Calculated properties

Formula & Space group & Case & Theory & Remark & Result \\
\hline
TiCdMg2 & P4/mmm & - & DFT-HSE06 & - & density of states within about 0.2 eV of the Fermi level 0.572 states/eV per atom; mean Fermi velocity 4.693 10⁵ m/s \\
ZrTaSTe$_3$ & P3m1 & under biaxial strain of -1.5% in the (0001) plane & rVV10 & - & density of states within about 0.2 eV of the Fermi level 0.671 states/eV per atom; mean in-plane stress, positive in tension -1.385 GPa \\
calcium iridate (CaIrO$_3$) & P6$_3$22 & - & DFT-HSE06 & - & density of states within about 0.2 eV of the Fermi level 0.382 states/eV per atom \\
W3N & P6322 & at 6 GPa & DFT-r2SCAN & - & density of states within about 0.2 eV of the Fermi level 0.476 states/eV per atom \\
Ag$_2$CuInS$_4$ & I-42m & under biaxial strain of +1.6% in the (001) plane & r²SCAN-L & doubtful: the average over energy may be far from the value at the Fermi level itself, and can even change the other way & density of states within about 0.2 eV of the Fermi level 0.749 states/eV per atom \\
BaHgSb$_2$ & P4/nmm & - & optB88-vdW & doubtful & density of states within about 0.2 eV of the Fermi level 0.268 states/eV per atom \\
Pt$_2$Al$_3$ & P-3m1 & -2% uniaxial strain parallel to [11-20] & LAK & - & density of states within about 0.2 eV of the Fermi level 0.161 states/eV per atom \\
Sc$_3$BiN & Pm-3m & with the lattice vectors of Sc$_3$InN & r²SCAN+SOC & - & density of states within about 0.2 eV of the Fermi level 0.762 states/eV per atom \\
TaTiCo$_6$ & Pmm2 & under biaxial strain of -2% in the (001) plane & DFT-PBEsol & - & density of states within about 0.2 eV of the Fermi level 1.136 states/eV per atom; spin polarisation near the Fermi level -45.97 %; largest spin moment on one atom 0.975 μB; energy relative to the unstrained cell 11.86 meV/atom; mean in-plane stress, positive in tension -8.324 GPa \\
Hf3Te2 & I4/mmm & - & HSE06+D3(BJ) & - & density of states within about 0.2 eV of the Fermi level 0.302 states/eV per atom \\
MnFe$_2$Al$_3$ & P4/mmm & - & DFT-HSE06 & doubtful: it relaxed to a cell whose proportions differ from the given one's by over 8% & density of states within about 0.2 eV of the Fermi level 0.304 states/eV per atom; spin polarisation near the Fermi level -49.19 %; largest spin moment on one atom 3.921 μB \\
WMo$_6$ & C2/m & - & DFT-r2SCAN & - & density of states within about 0.2 eV of the Fermi level 0.574 states/eV per atom \\
ReMoS$_4$ & - & two-dimensional crystal & rSCAN & - & density of states within about 0.2 eV of the Fermi level 0.592 states/eV per atom \\
Zr5In & Cmmm & - & vdW-DF-C09 & - & density of states within about 0.2 eV of the Fermi level 1.129 states/eV per atom \\
AlNb$_4$Mo$_5$ & P4/mmm & - & DFT-PBEsol & - & density of states within about 0.2 eV of the Fermi level 0.939 states/eV per atom \\
Ta2Co3Al & P4/mmm & - & DFT (LDA) & - & density of states within about 0.2 eV of the Fermi level 0.906 states/eV per atom \\